DFT results

cyclo[CCH2CH2CHCHCH2CHCH]* + * → cyclo[CCH2CH2CHCCH2CHCH]* + H* over Rh(100) / harmonic transition-state theory on rev-vdW-DF2 (remark: this method missed its lab check on barriers) / log10(kf/s⁻¹) at 200 °C: 11.1 / log10(kf/s⁻¹) at 300 °C: 11.5 / log10(kf/s⁻¹) at 400 °C: 11.7 / common logarithm of the rate constant of the back reaction in s⁻¹ per site, at 300 °C and unit coverages: 8.2
c-[C(C(CH)(CH3))CHCHC(CH3)(O)CHCH]* + O* → c-[C(C(CH)(CH3))CCHC(CH3)(O)CHCH]* + OH* on Ru(10-11) / harmonic transition-state theory on rev-vdW-DF2 (remark: this method missed its lab check on barriers) / log10 of the forward rate coefficient in s⁻¹ per surface site at 200 °C, for unit coverages of the reactants: -2.8 / log10 of the forward rate coefficient in s⁻¹ per surface site at 300 °C, for unit coverages of the reactants: 0.1 / log10 of the forward rate coefficient in s⁻¹ per surface site at 400 °C, for unit coverages of the reactants: 2.1
dissociation of IrO(hfac)* into IrO* and hfac* on Ir(100), hfac: hexafluoroacetylacetonate / harmonic transition-state theory on RPBE//rev-vdW-DF2 (remark: the saddle is mainly another motion than the bond's breaking) / log10(kf/s⁻¹) at 200 °C: 9.8 / log10(kf/s⁻¹) at 300 °C: 10.4 / log10(kf/s⁻¹) at 400 °C: 10.8 / common logarithm of the rate constant of the back reaction in s⁻¹ per site, at 300 °C and unit coverages: -2.9